Computed values

- titanium disilicide (TiSi₂) in Cmcm, orthorhombic, Os diffusion via vacancies, substituting for Ti, with an Ti vacancy partner, cell setting a < c < b: r²SCAN net atomic charge of Os from Bader analysis, lowest-energy state -1.30 e, magnetic moment of Os in the lowest-energy state 0 Bohr magnetons, ΔV_rel (ground state) -4.9 Å³, d_min(Os-Si) in the lowest-energy configuration 2.44 Å
- the reaction HN(CH3)2* → N(CH3)2* + H* on Mo/Si-terminated tetragonal MoSi2(110): harmonic transition-state theory on optB88-vdW//rev-vdW-DF2 (remark: the same calculation in rev-vdW-DF2 missed its lab check on barriers) 200 °C forward rate constant, log10(k/s⁻¹) 1.1, 300 °C forward rate constant, log10(k/s⁻¹) 3.3, 400 °C forward rate constant, log10(k/s⁻¹) 4.9, log10 of the reverse reaction rate per site in s⁻¹ at unit coverages and 300 °C 2.9, log₁₀ of the surface reaction probability per collision from the gas phase at 300 °C -2.3
- single Ta adatom on hydroxylated monoclinic HfO2(-111), with 2.3 terminal OH and 2.3 bridging OH per nm², surface reactions not excluded: r2SCAN+rVV10 (remark: this method missed its lab check; may include a change of the surface itself; it reacts with the surface, and a lower structure may well be missing) adatom adsorption energy vs. free atom, sign chosen so that positive means bound 4.13 eV
- zinc-blende indium phosphide in F4̄3m, cubic, interstitial K, most stable configuration on the diffusion path: r²SCAN (remark: this method missed its lab check) one third of the trace of the isotropic elastic dipole tensor, Tr(P)/3, in the +1 charge state with the Fermi energy at the valence-band edge (positive if the defect expands the lattice) 11.4 eV
- beta-Ga2O3 in C2/m, Li on Ga's site next to N on O's site, charge 0, spin 1/2, on the O site with 3 Ga at a mean 1.91 Å and the Ga site with 6 O at a mean 2.00 Å, about C1 symmetry, nucleus: Li with 5 O at 1.94 to 2.22 Å, part of the defect, 2.98 Å from the atom with the most spin: DD-PBE0 on HSE06 geometries ⁷Li isotropic hyperfine coupling constant -0.13 MHz, ⁷Li dipolar hyperfine coupling T (A∥ = a_iso + 2T) 1.10 MHz, quadrupole coupling constant χ(⁷Li) -0.16 MHz, Voronoi spin population of the atom 0.004 electrons
- HBr-modified α-Al₂O₃(11̄02) (1.6 molecules/nm² adsorbed on the bare surface), cell area 1.22 nm²: r2SCAN+rVV10 (remark: from a provisional projection) ICOHP_avg,before of retained O–Al back bonds for surface O that ends up bonded to 1 added H -5.51 eV, avg. ICOHP (O–Al back bonds, intact), after modification, surface O bound to 1 added H -4.02 eV
- amorphous Ga-Zn oxide (Ga:Zn = 1:5), Zn atom (bonded to 4 O; 3.82 Å from the defect) at an O vacancy holding one H (charge -1; as H on metal; the missing O was bonded to 4 Zn; nearest metals Zn at 1.6 Å, Zn at 1.8 Å, Zn at 1.8 Å, Zn at 2.5 Å and Zn at 3.4 Å): r²SCAN (remark: such values missed their lab check; a learned potential made the glass; metals trap two of the electrons, and in HSE06 such forms are almost never as stable as charge +1) QCC C_Q for Zn-67 -14.5 MHz, EFG tensor asymmetry 0.50
- a shorted capacitor of tetragonal (P4mm) PbZr0.5Ti0.5O3 (001) between TiN(001) electrodes, 16 cation planes thick, ending in (Zr,Ti)O2 below and PbO above, ordered alloy, rock-salt TiN strained to fit the film, abrupt single-domain model, polarized away from the top interface: r2SCAN+rVV10 (remark: not checked against measurements; the electrode is strained by up to 5.5%; carriers spilled into the film in r2SCAN+rVV10, so barriers and fields reflect a pinned band edge, not the interface) polarization perpendicular to the film for the geometry of its central layers, taken at zero electric field 81.1 μC cm⁻²